calcium aluminum hafnium oxide Ca2Al2Hf2O9 (Pbcn), substitutional Li impurity at the Ca site | r²SCAN with HSE06 band edges (remark: further charges may be stable) | full width at half maximum of the emission band at 300 K for electron capture at charge 0: 0.76 eV
ZB gallium arsenide, substitutional Na impurity at the Ga site | r²SCAN with HSE06 band edges (remark: further charges may be stable) | emission FWHM at 300 K for hole capture in charge state -2: 0.26 eV
wurtzite MgTe (P63mc), Ni on Mg's site | r²SCAN+rVV10 with HSE06 band edges | emission FWHM at 300 K for hole capture in charge state -1: 0.25 eV
barium calcium tungstate (Ba2CaWO6) (I4/m), H interstitial defect | r²SCAN with HSE06 band edges (remark: further charges may be stable) | emission FWHM at 300 K for hole capture in charge state 0: 0.67 eV
cesium potassium zirconium sulfide CsKZrS3 (C2/c), substitutional F impurity at the S site, 4e (0, 0.79, 0.25) | r²SCAN+rVV10 with HSE06 band edges (remark: further charges may be stable) | emission FWHM at 300 K for hole capture in charge state 0: 0.44 eV
sodium zinc phosphate (NaZnPO4) (P2_1/c), substitutional Li impurity at the Zn site | r²SCAN with HSE06 band edges (remark: further charges may be stable) | full width at half maximum of the emission band at 300 K for electron capture at charge 0: 0.84 eV
monoclinic HfO2 (P21/c), Br on O's site, site 4e at 0.43 0.17 0.66 | r²SCAN with HSE06 band edges | emission FWHM at 300 K for hole capture in charge state 0: 0.58 eV
Zr2Pt2GaSb (I-42d), O on Sb's site | r²SCAN with HSE06 band edges (remark: further charges may be stable) | emission FWHM at 300 K for hole capture in charge state -2: 0.18 eV
gold aluminum telluride AuAlTe2 (Ibam), Al self-interstitial | r²SCAN+rVV10 with HSE06 band edges (remark: further charges may be stable) | full width at half maximum of the emission band at 300 K for electron capture at charge +2: 0.18 eV
Th2O(PO4)2 (Cmce), N on O's site, site 16g at 0.17 0.18 0.42 | r²SCAN with HSE06 band edges | full width at half maximum of the emission band at 300 K for electron capture at charge 0: 0.79 eV
monoclinic zinc diarsenide, substitutional Te impurity at the As site, 4e (0.39, 0.58, 0.72) | r²SCAN with HSE06 band edges | emission FWHM at 300 K for hole capture in charge state 0: 0.25 eV
corundum-type Mg4Ta2O9, Mg-on-Ta antisite | r²SCAN with HSE06 band edges (remark: further charges may be stable) | full width at half maximum of the emission band at 300 K for electron capture at charge -2: 0.70 eV
Ge(SeO3)2 (P21/c), Cl on O's site, site 4e at 0.29 0.71 0.59 | r²SCAN with HSE06 band edges | full width at half maximum of the emission band at 300 K for electron capture at charge +1: 0.77 eV
Ga7BN8 (Cm), substitutional C impurity at the N site, 4b position, fractional coordinates 0.08, 0.28, 0.53 | r²SCAN with HSE06 band edges | full width at half maximum of the emission band at 300 K for electron capture at charge 0: 0.49 eV
strontium aluminum phosphide Sr3Al2P4 (C2/c), P-on-Al antisite | r²SCAN with HSE06 band edges (remark: further charges may be stable) | full width at half maximum of the emission band at 300 K for electron capture at charge +2: 0.38 eV
Nb2P4O15 (P21), F on O's site, site 2a at 0.16 0.21 0.32 | r²SCAN with HSE06 band edges (remark: further charges may be stable) | emission FWHM at 300 K for hole capture in charge state 0: 0.82 eV